First-principles data

K2HfTeO6 [Fm-3m] by PBEsol+SOC → theoretical widest gap near the Fermi level 2.505 eV, theoretical gap between filled and empty levels 2.505 eV
In2GaAlAs4 [P-4m2], neutral vacancy on the gallium sublattice (VGa), calculated in a cell of 32 atoms by r²SCAN → theoretical widest gap near the Fermi level 0.725 eV, theoretical gap between filled and empty levels 0.000 eV
Cs6Y6Zn6BiSe17 [Amm2] by HSE → theoretical widest gap near the Fermi level 2.289 eV, theoretical gap between filled and empty levels 0.000 eV
Lu2O2Se [P63/mmc], neutral Se vacancy, 30-atom cell by HSE → theoretical widest gap near the Fermi level 1.087 eV, theoretical gap between filled and empty levels 0.967 eV